DFT results

compound, symmetry, method, inverse screening length [Å⁻¹]
Sn3WO6, R-3, a fit to the RPA's screening (on r2SCAN's bands), 1.28
RbLaSiC4N8, I-4, a fit to the RPA's screening (on r2SCAN's bands), 1.28
zircon-type VScO4, I4_1/amd, a fit to the RPA's screening (on r2SCAN's bands), 1.42
Bi2Te2S, Pnma, a fit to the RPA's screening (on r2SCAN's bands), 1.17
ScSbTe3, R3m, a fit to the RPA's screening (on r2SCAN's bands), 1.18
β-Sr2SiO4, P2_1/c, a fit to the RPA's screening (on r2SCAN's bands), 1.42
cesium magnesium telluride Cs2Mg3Te4, Ibam, a fit to the RPA's screening (on r2SCAN's bands), 1.11
ZnCaTeS, R3m, a fit to the RPA's screening (on r2SCAN's bands), 1.15
CaGaO(BO3), Ccc2, a fit to the RPA's screening (on r2SCAN's bands), 1.37
Mg2TiO4, C2/m, a fit to the RPA's screening (on r2SCAN's bands), 1.35
BeSnP2, I-42d, a fit to the RPA's screening (on r2SCAN's bands), 1.24
Ba3Al3N5, P-1, a fit to the RPA's screening (on r2SCAN's bands), 1.32